Computed values

When Ta2VSi2C5 in P3m1 is calculated with r2SCAN+SOC, the density of states within about 0.2 eV of the Fermi energy is 0.383 states/eV per atom.
We ran LAK on BaY2O2 in I4/mmm and found that its density of states within about 0.2 eV of the Fermi energy is 0.446 states/eV per atom.
We ran r2SCAN on NiAs-type ScTe and found that its density of states within about 0.2 eV of the Fermi energy is 0.774 states/eV per atom.
When ordered ZrIn0.5Al0.5 in P4/mmm (-1% biaxial strain in the (100) plane) is calculated with r2SCAN, the density of states within about 0.2 eV of the Fermi energy is 0.633 states/eV per atom, the average Fermi velocity is 4.220 10⁵ m/s, the E_strain is 2.802 meV/atom and the mean in-plane stress (negative in compression) is -2.112 GPa.
We ran r2SCAN on TaNbCN in Pmm2 (on the lattice of TaWCN) and found that its density of states within about 0.2 eV of the Fermi energy is 0.478 states/eV per atom, its average Fermi velocity is 4.095 10⁵ m/s, its Drude ħω_p (rms average over x, y and z) is 4.793 eV and its directionally averaged resistivity–mean free path product is 9.939 10⁻¹⁶ Ω m².
When ordered Ti0.5Hf0.5Ga3 in P4/mmm is calculated with LDA (remark: doubtful), the density of states within about 0.2 eV of the Fermi energy is 0.519 states/eV per atom.
We ran optPBE-vdW on BaAuIn3 in I4mm (-2% biaxial strain in the (110) plane) and found that its density of states within about 0.2 eV of the Fermi energy is 0.418 states/eV per atom, its E_strain is 5.885 meV/atom and its mean in-plane stress (negative in compression) is -1.524 GPa.
When Y2AgGa in Amm2 is calculated with HSE06, the density of states within about 0.2 eV of the Fermi energy is 0.603 states/eV per atom, the average Fermi velocity is 3.845 10⁵ m/s, the GH is 32.05 GPa, the Young's modulus (Voigt–Reuss–Hill average) is 82.75 GPa, the VRH Poisson's ratio is 0.291 and the longitudinal acoustic velocity (polycrystalline average) is 4.242 km/s.
We ran vdW-DF-cx on AuLi in P213 and found that its density of states within about 0.2 eV of the Fermi energy is 0.231 states/eV per atom.
We ran LDA on delta′-NbN in P6_3/mmc and found that its density of states within about 0.2 eV of the Fermi energy is 0.212 states/eV per atom and its average Fermi velocity is 4.629 10⁵ m/s.
When ordered TiTa0.5Nb1.5 in P3m1 (on the lattice of Ti2TaW3) is calculated with TASK, the density of states within about 0.2 eV of the Fermi energy is 1.134 states/eV per atom.
When CuGePTe in R3m is calculated with HSEsol, the density of states within about 0.2 eV of the Fermi energy is 0.203 states/eV per atom and the average Fermi velocity is 4.511 10⁵ m/s.